Calculated properties

Crystal, Symmetry, System, Theory, Remark, Result
hexagonal TaWCo6, "P-6m2, No. 187", -3% uniaxial deformation along [0001], PET-OMat-S (machine-learned potential), -, energy difference ΔE with respect to the unstrained lattice 13.66 meV atom⁻¹; uniaxial tensile stress (negative in compression) -12.72 GPa
Co2Ni2Cu, R3m, -0.75% biaxial strain in the (0001) plane, PET-OMat-S (machine-learned potential), -, energy difference ΔE with respect to the unstrained lattice 1.606 meV atom⁻¹; mean in-plane stress σ_∥ (positive = tensile) -3.184 GPa
orthorhombic SnSi2Ge3, "Imm2, No. 44", +0.5% uniaxial deformation along [001], DFT-PBEsol, -, energy difference ΔE with respect to the unstrained lattice 0.151 meV atom⁻¹; uniaxial tensile stress (negative in compression) 0.452 GPa
orthorhombic TiNbSi4, "Amm2, No. 38", biaxially strained by -4.5% in the (001) plane, MACE-MPA-0 (machine-learned potential), -, energy difference ΔE with respect to the unstrained lattice 72.14 meV atom⁻¹; mean in-plane stress σ_∥ (positive = tensile) -18.38 GPa
cubic AlF3, -, "under biaxial strain of +2% in the (001) plane, other dimensions fixed", DFT-PBEsol, -, energy difference ΔE with respect to the unstrained lattice 9.626 meV atom⁻¹; mean in-plane stress σ_∥ (positive = tensile) 6.263 GPa
tetragonal Sr3ZrTi2O9, "P4/mmm, No. 123", biaxially strained by +3% in the (001) plane, PET-OMAD-S (machine-learned potential), -, energy difference ΔE with respect to the unstrained lattice 24.11 meV atom⁻¹; mean in-plane stress σ_∥ (positive = tensile) 9.628 GPa
monoclinic SnGeSb4Se8, "Cm, No. 8", "under biaxial strain of +3% in the (010) plane, other dimensions fixed", DFT (r2SCAN), -, energy difference ΔE with respect to the unstrained lattice 6.817 meV atom⁻¹; mean in-plane stress σ_∥ (positive = tensile) 1.177 GPa
orthorhombic Li2In3Sn2Pb, "Pmmm, No. 47", biaxially strained by +0.75% in the (001) plane, PW91, doubtful, energy difference ΔE with respect to the unstrained lattice 0.224 meV atom⁻¹
rhombohedral Li2TaNbO6, "R-3, No. 148", +2% uniaxial deformation along [1-100], PW91, -, energy difference ΔE with respect to the unstrained lattice 2.832 meV atom⁻¹; uniaxial tensile stress (negative in compression) 4.115 GPa
monoclinic ZnSiO3, "Cm, No. 8", biaxially strained by +2% in the (001) plane, rigid-ion Morse (force field), -, energy difference ΔE with respect to the unstrained lattice 8.184 meV atom⁻¹; mean in-plane stress σ_∥ (positive = tensile) 6.313 GPa
rhombohedral Sb2Te3, "R-3m, No. 166", biaxially strained by +3% in the (0001) plane, DFT (LDA), -, energy difference ΔE with respect to the unstrained lattice 12.42 meV atom⁻¹; mean in-plane stress σ_∥ (positive = tensile) 2.042 GPa
monoclinic NiAl2, "P21/m, No. 11", +3.38% [100]/[010] shear strain, PET-OMat-S (machine-learned potential), -, energy difference ΔE with respect to the unstrained lattice 1.406 meV atom⁻¹; tangential stress 0.968 GPa
monoclinic GeSiN2O, "Cm, No. 8", "under biaxial strain of +2% in the (001) plane, other dimensions fixed", CHGNet 0.3.0+D3(BJ) (machine-learned potential), -, energy difference ΔE with respect to the unstrained lattice 5.416 meV atom⁻¹; mean in-plane stress σ_∥ (positive = tensile) 3.548 GPa
cubic NiCo2Se4, "Fd-3m, No. 227", biaxially strained by -2% in the (001) plane, PET-OMat-S (machine-learned potential), -, energy difference ΔE with respect to the unstrained lattice 7.032 meV atom⁻¹; mean in-plane stress σ_∥ (positive = tensile) -3.364 GPa
Cd3S2Te, P3m1, -1% biaxial strain in the (0001) plane, CHGNet 0.3.0 (machine-learned potential), -, energy difference ΔE with respect to the unstrained lattice 0.966 meV atom⁻¹; mean in-plane stress σ_∥ (positive = tensile) -0.490 GPa
rhombohedral TaNbMo3, "R3m, No. 160", +3.6% axial strain along [1-100] at fixed cross-section, PET-OMat-S (machine-learned potential), -, energy difference ΔE with respect to the unstrained lattice 20.26 meV atom⁻¹; uniaxial tensile stress (negative in compression) 10.28 GPa
cubic CsPbBr3, Pm-3m, -1% biaxial strain in the (111) plane, PET-OMat-S (machine-learned potential), -, energy difference ΔE with respect to the unstrained lattice 0.538 meV atom⁻¹; mean in-plane stress σ_∥ (positive = tensile) -0.195 GPa
CoAuNi2Si4, Pm, -2% biaxial strain in the (001) plane, PET-OMAD-S (machine-learned potential), -, energy difference ΔE with respect to the unstrained lattice 8.550 meV atom⁻¹; mean in-plane stress σ_∥ (positive = tensile) -5.532 GPa
trigonal SrGaGeH, "P3m1, No. 156", "under biaxial strain of +2% in the (10-10) plane, other dimensions fixed", DFT-PBEsol, -, energy difference ΔE with respect to the unstrained lattice 5.365 meV atom⁻¹; mean in-plane stress σ_∥ (positive = tensile) 2.148 GPa
orthorhombic BaSrTiSnO6, "Pmmm, No. 47", biaxially strained by +2.4% in the (100) plane, PET-MAD-S 1.6 (machine-learned potential), -, energy difference ΔE with respect to the unstrained lattice 15.41 meV atom⁻¹; mean in-plane stress σ_∥ (positive = tensile) 7.515 GPa
orthorhombic Na4Au2SbAs, "Amm2, No. 38", biaxially strained by +0.75% in the (100) plane, PET-OMAD-S (machine-learned potential), -, energy difference ΔE with respect to the unstrained lattice 0.397 meV atom⁻¹; mean in-plane stress σ_∥ (positive = tensile) 0.365 GPa
cubic TiMoCo4, "F-43m, No. 216", +1.5% axial strain along [111] at fixed cross-section, EAM (force field), -, energy difference ΔE with respect to the unstrained lattice 2.474 meV atom⁻¹; uniaxial tensile stress (negative in compression) 3.920 GPa
rhombohedral Ir4Cd, "R-3m, No. 166", biaxially strained by +1.5% in the (0001) plane, PET-OMat-S (machine-learned potential), -, energy difference ΔE with respect to the unstrained lattice 10.84 meV atom⁻¹; mean in-plane stress σ_∥ (positive = tensile) 7.192 GPa
rutile-type FeF2, -, +1% uniaxial deformation along [100], PET-OMat-S (machine-learned potential), -, energy difference ΔE with respect to the unstrained lattice 0.184 meV atom⁻¹; uniaxial tensile stress (negative in compression) 0.472 GPa